Formula	Space group	Case	Method	Remark	Result
NbAl3	I4/mmm	(211) surface, outer planes as cut: Al/Nb/Al/Al at depths of 0.0/0.4/0.8/1.3 Å, axes: 3.8 × 3.8 × 8.6 Å	RPBE//rev-vdW-DF2	not checked against measurements	surface energy (at mid-range chemical potentials) 2.0 J/m2
the aqueous conversion of [Ni(H2O)6]³⁺ (octahedral, doublet) to [Ni(H2O)6]³⁺ (octahedral, quartet)	-	-	PBE0-D3(BJ)/SMD//B3LYP-D4 with no outer waters	not checked against measurements	standard Gibbs energy change at 25 °C 21.9 kJ/mol
CoCl on the Si-terminated (111) surface of CoSi$_{2}$ precovered with 2.7 Co/nm²	-	1.12 nm² cell	r2SCAN+rVV10//rev-vdW-DF2	the same calculation in rev-vdW-DF2 missed its lab check on clean surfaces; may include the slab's own magnetism; the program warned about an electronic state	formation energy (against Co(s), HCl(g) and H2(g)) -0.93 eV; change in adsorption energy from the clean surface (positive if weaker) 0.12 eV
surface reaction Ta(cyclo[CCHCHCHCH])(CO)$_{4}$(ads) → Ta(CO)$_{4}$(ads) + cyclo[CCHCHCHCH](ads) on Al$_{3}$Ta(110) (Al termination)	-	-	harmonic transition-state theory on RPBE//rev-vdW-DF2	-	log10 of the forward rate constant in s⁻¹ (200 °C) 11.8; log10 of the forward rate constant in s⁻¹ (300 °C) 12.1; log10 of the forward rate constant in s⁻¹ (400 °C) 12.3; log10 of the backward rate constant in s⁻¹ (300 °C, per site at unit coverages) 7.9
amorphous InGaZnO4	-	O atom (neighbours Ga at 1.97 Å (which has 5 O), In at 2.06 Å (5 O), Ga at 2.17 Å (5 O), In at 2.22 Å (6 O)), defect-free, quenched sample 8, 1 eV broadening, energy scale calibrated to ZnO's measured peak	r2SCAN with a full core hole	such values missed their lab check; a learned potential made the glass	onset of the O K-edge absorption (where the cross-section reaches 0.25 Mb) 532.09 eV; centroid of the O K-edge absorption (over 528 to 548 eV) 538.71 eV; peak energy of the O K-edge absorption (1st of 3 peaks) 534.3 eV; peak energy of the O K-edge absorption (2nd of 3 peaks) 537.3 eV; peak energy of the O K-edge absorption (3rd of 3 peaks) 541.7 eV
gaseous Mn(EtCp)2	-	name: bis(ethylcyclopentadienyl)manganese	ωB97M-V//ωB97X-D3(BJ)	a ground state's spin is unsure	change in the cation's energy on relaxing from the neutral's geometry -0.01 eV; change in the anion's energy on relaxing from the neutral's geometry -0.12 eV
clean (111) surface of rhodium	-	surface Rh atom (bonded to 2 H and 9 Rh; level with the adsorbate-free surface's top heavy atom) beside reacted H2 (split into 2 × H (on Rh)), coverage 1.01 per nm²	PBEsol ΔSCF on r2SCAN+rVV10 geometries	other products may be lower	core-level Rh 3d5/2 binding energy (from the Fermi level, calibrated to one measured line) 306.82 eV; core-level Rh 3d5/2 binding-energy shift (relative to the substrate's own line) -0.40 eV
RhSi	Pnma, no. 62	H at a vacancy trap on the Si sublattice, H next to 3 Rh, including the vacancy's formation, H taken from H2 gas, removed Si referred to the pure element	r2SCAN+rVV10 on rescaled r2SCAN geometries	not checked against measurements	solution energy (without zero-point energy) 2.66 eV; solution energy (with zero-point energy from r2SCAN) 2.68 eV
gaseous SiMe3(NCO)	-	name: (isocyanato)trimethylsilane	r2SCAN-D4//ωB97X-D3(BJ)	not checked against measurements; the ion is at best metastable; a dipole-bound anion wouldn't show in this basis	adiabatic electron affinity -0.54 eV
[001] symmetric tilt GB Σ13(510) of bcc-Mo	-	-	RPBE	the same calculation in r2SCAN missed its lab check	grain boundary energy 1.745 J/m²
gaseous SnF4	-	name: tin tetrafluoride	binary-encounter-Bethe (BEB) theory on Hartree-Fock orbitals with an ωB97M-V threshold	not checked against measurements	electron-impact ionization rate coefficient (Maxwellian electrons, kT = 2 eV) 9.5e-18 m³/s; electron-impact ionization rate coefficient (Maxwellian electrons, kT = 3 eV) 2e-16 m³/s; electron-impact ionization rate coefficient (Maxwellian electrons, kT = 5 eV) 2.7e-15 m³/s; electron-impact ionization rate coefficient (Maxwellian electrons, kT = 10 eV) 2.4e-14 m³/s
missing oxygen atom in amorphous In-Ga-Zn oxide with In, Ga and Zn in the atomic ratio 2:1:1	-	171-atom sample no. 2	HSE06 (relaxed in HSE06) + transition-state theory with r2SCAN prefactors	a learned potential made the glass; not checked against measurements; corrected for the glass's own relaxation	activation energy of the defect's diffusivity (charge +2, 100 to 400 °C) 1.02 eV; log10 of the diffusivity's Arrhenius prefactor in cm²/s (charge +2, 100 to 400 °C) -2.2
hexagonal close-packed Ti	-	substitutional Zr impurity (Zr$_{Ti}$)	RPBE	the same calculation in PBEsol missed its lab check	lowest principal value of the elastic dipole (positive if it expands the crystal) 4.0 eV; middle principal value of the elastic dipole (positive if it expands the crystal) 4.1 eV; highest principal value of the elastic dipole (positive if it expands the crystal) 4.1 eV
Mo(CO)2⁺ + Cl + 2e⁻ channel in electron ionization of gaseous MoCl(CO)2	-	-	PBE0-D3(BJ)//ωB97X-D3(BJ)	not checked against measurements; a ground state's spin is unsure	thermochemical threshold energy at 0 K 11.38 eV
amorphous Ta$_{2}$O$_{5}$ surface with an OH density of 4.7 nm⁻²	-	inhibitor layer of acetylacetone (enol) (bound by Hacac + OH* → C5H7O2* + H2O), 1.27 nm² cell, 0.8 molecules per nm²	r2SCAN+rVV10	one patch of a glass that a learned potential made; the slab has a lower form	highest occupied level of the slab (relative to vacuum) -6.25 eV; lowest unoccupied level of the slab (relative to vacuum) -2.89 eV
gas-phase reaction NiCl2(PMe3)2 → NiCl2(PMe3) + PMe3	-	-	PBE0-D3(BJ)	a ground state's spin is unsure	Ni-P distance to the leaving ligand in the reactant 2.211 Å; total Wiberg-Mayer bond order to the leaving ligand 0.48; relaxed force constant of the bond that breaks 137 N/m; Bader charge on the leaving ligand in the reactant 0.33 e; electronic dissociation energy to unrelaxed fragments 181 kJ/mol
CsCl-type RuAl(110)/7.9 H atoms per nm²/CsCl-type RuAl(110) junction	-	listed from the bottom up, close-packed rows parallel	DFT (r2SCAN)	this method missed its lab check; an idealized interface; it has moments that may be an artifact	work of separation (at the weakest cut) 3.48 J/m²
one Ca interstitial in carbon-doped oxide (SiCOH) with one in four bridges being CH$_{2}$	-	charge +2, mean over cells	r2SCAN+rVV10 on r2SCAN geometries	not checked against measurements; the glass is a bond-switching model	barrier to migrate 10 Å from its lowest site 1.55 eV
Ru2Si	Pnma	free-standing 0.43 nm diameter [100] nanowire, 6 atoms per repeat, as Ru4Si2	DFT (r2SCAN)	magnetic here, unlike the bulk, perhaps spuriously	density of states at the Fermi level 0.381 states/(eV atom)
hexagonal La2O3	P-3m1	Ru on La's site	r2SCAN with HSE06 band edges	a further charge may be stable	lowest stable charge -3 e
gas-phase reaction SiCl3(CH2CH2CH3) + SiF(OSiH3)3 → SiFCl2(CH2CH2CH3) + SiCl(OSiH3)3	-	second reactant: a molecular model of a fluoride; surface modeled: silica	transition-state theory with Eckart tunneling on ωB97M-V//ωB97X-D3(BJ)	not checked against measurements	log10 of the reaction probability per collision (100 °C, high-pressure limit) -29.6; log10 of the reaction probability per collision (200 °C, high-pressure limit) -24.9; log10 of the reaction probability per collision (300 °C, high-pressure limit) -21.8; log10 of the reaction probability per collision (400 °C, high-pressure limit) -19.6
H-covered 4H-SiC(000-1) with bilayer steps	-	reaction SiH2(g) + H* → SiH3* (insertion in a surface bond) at a surface Si atom at a step's edge, 2.62 nm² cell	rev-vdW-DF2//r2SCAN+rVV10	not checked against measurements; a structure isn't fully relaxed	adsorption energy before reaction (negative if bound) -1.07 eV; reaction energy (from the separated reactants to the product) -2.38 eV
Hf$_{0.25}$Zr$_{0.75}$O$_{2}$ (Pca2₁)	-	stress-free, one quasi-random Zr24Hf8O64 cell, uniform polarization reversal with oxygen crossing the cation planes, through Pbcm	HSE06 on r2SCAN+rVV10 geometries	-	calculated band gap (at the transition state) 5.6 eV
one S-for-Si substitution 1.5 Å deep in IrSi(011) with Si termination	-	axes b < a < c, S relaxes off the site	rev-vdW-DF2	-	height of S above the clean surface's top atoms 0.47 Å; displacement of S from the lattice site 2.01 Å; distance from S to the nearest Ir 2.33 Å; distance from S to the nearest Si 2.53 Å; Bader charge of S -0.39 e; largest displacement of a host atom 1.02 Å
CH$_{3}$CCCCH$_{2}$* on Al/Rh-terminated RhAl(110)	-	-	rev-vdW-DF2	-	shortest bond from adsorbate C to surface Rh 2.07 Å; shortest bond from adsorbate C to surface Al 2.29 Å; longest C-C bond length within the adsorbate 1.51 Å
InN	-	F at the N position (F$_{N}$), charge +2, no free-carrier scattering, 1e20 defects/cm³, 300 K, relaxation-time approximation	HSE06 (partly with r2SCAN force constants) + T-matrix and Boltzmann transport	the same calculation in r2SCAN missed its lab check on dopants that give free carriers; the defect's scattering is probably a little low	phonon frequency (below which 50% of the heat is carried) 1.4 THz; phonon mean free path (below which 50% of the heat is carried) 610 nm
wurtzite AlN co-doped with Mg (25% of cation sites) and Zr (25% of cation sites)	-	stress-free, one quasi-random Al24Mg12Zr12N48 cell	r2SCAN+rVV10	-	static permittivity perpendicular to c (at fixed strain) 10.08; static permittivity along c (at fixed strain) 15.92
reaction Zr(CH3)* → Zr* + CH3* on Si-terminated ZrSi2(021) (axes c < a < b)	-	-	harmonic transition-state theory on optB88-vdW//rev-vdW-DF2	the same calculation in rev-vdW-DF2 missed its lab check on barriers; an earlier saddle may be higher	log10 of the forward rate constant in s⁻¹ (200 °C) 8.7; log10 of the forward rate constant in s⁻¹ (300 °C) 9.1; log10 of the forward rate constant in s⁻¹ (400 °C) 9.4; log10 of the backward rate constant in s⁻¹ (300 °C, per site at unit coverages) 7.6
Ru(0001) with one hcp-bound O atom per four top-layer Ru atoms (2×2 periodicity)	-	Ru atom (in C7H9Ru; bonded to 5 C, and to O and 4 Ru of the surface) of the adsorbed product of the step Ru(EtCp)2 → Ru(EtCp)* + EtCp*, coverage 0.99 per nm²	RPBE ΔSCF on r2SCAN+rVV10 geometries	not checked against measurements; the product may have lower forms; less sure for a transition metal in a compound	core-level Ru 3d5/2 binding-energy shift (relative to Ru bonded to 10 C in gaseous Ru(EtCp)2, after adding the adsorbate-free surface's work function) -0.43 eV
reaction HCl + Si$_{2}$H$_{6}$ → SiH$_{3}$Cl + SiH$_{4}$ in aqueous solution	-	undissociated molecules at 1 mol/L in pure water, no explicit solvent	ωB97M-V/SMD//B3LYP-D4	checked against only a few measurements	Gibbs energy of reaction at 25 °C -89.6 kJ/mol; electronic energy of reaction -89.1 kJ/mol
In(CH3)3/TiN(100) (clean surface)	-	coverage 0.86 per nm², intact	rev-vdW-DF2	the same calculation in r2SCAN+rVV10 missed its lab check	adsorption energy (negative if bound) -1.14 eV
a free-standing (011) film of 8 cation layers cut from polar orthorhombic (Pca21) Hf0.5Zr0.5O2	-	polar axis c, Hf and Zr in alternate planes, at +1.5% biaxial strain, bare, faces named by its polarization as cut	r2SCAN+rVV10	not checked against measurements; the film left that phase as it relaxed, and what it became depends on the search	effective coordination number in cation layer 1 (counted from the polarization's positive face) 5.5; effective coordination number in cation layer 2 (counted from the polarization's positive face) 6.4; effective coordination number in cation layer 3 (counted from the polarization's positive face) 6.1; effective coordination number in cation layer 4 (counted from the polarization's positive face) 6.2; effective coordination number in cation layer 5 (counted from the polarization's positive face) 6.2; effective coordination number in cation layer 6 (counted from the polarization's positive face) 6.1